Simulation summary

A surface Cu atom (bonded to 9 Cu, and to Cl of the adsorbate; level with the adsorbate-free surface's top heavy atom; one of 6 alike) beside reacted SO2Cl2 (split into O2S (on Cu) and 2 × Cl (on Cu)) on pristine copper (111) substrate (surface coverage 1.14 nm⁻²) was studied in PBEsol ΔSCF on r2SCAN+rVV10 geometries (remark: its lab check passed, but had no case like this; other products may be lower), where its core-level Cu 2p3/2 binding energy (from the Fermi level, calibrated to one measured line) equals 932.58 eV and its core-level Cu 2p3/2 binding-energy shift (relative to the substrate's own line) equals -0.23 eV.